Ba<sub>5</sub>Ga<sub>5</sub>Sn in P-6m2 was studied in DFT (r2SCAN), where its mean absorption of a small sphere in water from 700 to 1350 nm equals 4.8 μm² per μm³ and its mean absorption of a small sphere in water from 400 to 700 nm equals 13.9 μm² per μm³.
Within DFT (r2SCAN), RuZnSn<sub>4</sub> in I4/mcm is found to have a mean absorption of a small sphere in water from 700 to 1350 nm of 2.2 μm² per μm³ and a mean absorption of a small sphere in water from 400 to 700 nm of 7.4 μm² per μm³.
SbP (antimony monophosphide) in R3m was studied in DFT (r2SCAN), where its mean absorption of a small sphere in water from 700 to 1350 nm equals 2.6 μm² per μm³ and its mean absorption of a small sphere in water from 400 to 700 nm equals 7.6 μm² per μm³.
AgSn<sub>4</sub>As<sub>4</sub>P in R-3m was studied in DFT (r2SCAN), where its mean absorption of a small sphere in water from 700 to 1350 nm equals 4.6 μm² per μm³ and its mean absorption of a small sphere in water from 400 to 700 nm equals 7.9 μm² per μm³.
Ag2Te3Se in P-3m1 (wavelength: 633, thickness: 10) was studied in DFT (PBEsol), where its mean absorption of a small sphere in water from 700 to 1350 nm equals 2.2 μm² per μm³ and its mean ε2 of the transitions between bands from 800 to 2500 nm equals 82.7.
ThRu3Si2 in P6/mmm was studied in DFT (r2SCAN), where its mean absorption of a small sphere in water from 700 to 1350 nm equals 4.5 μm² per μm³ and its mean absorption of a small sphere in water from 400 to 700 nm equals 15.4 μm² per μm³.
Within DFT (PBEsol), YThS2 in R-3m (wavelength: 633, thickness: 10) is found to have a mean absorption of a small sphere in water from 700 to 1350 nm of 3.8 μm² per μm³ and a mean ε2 of the transitions between bands from 800 to 2500 nm of 22.2.
CaYNi<sub>2</sub>As<sub>2</sub> in P6<sub>3</sub>/mmc was studied in DFT (r2SCAN), where its mean absorption of a small sphere in water from 700 to 1350 nm equals 9.0 μm² per μm³ and its mean absorption of a small sphere in water from 400 to 700 nm equals 23.8 μm² per μm³.